Computed values

| formula | symmetry | method | result |
|---|---|---|---|
| Zr₅C₄O | R3̄m | r²SCAN | density 6.67 g/cc; decomposition energy (negative if stable) 49 meV/atom; cohesive energy 7.57 eV/atom; density of states at the Fermi level 0.30 per eV per atom |
| lambda-neodymium borate | - | r²SCAN+rVV10 | density 5.81 g/cc; decomposition energy (negative if stable) -83 meV/atom |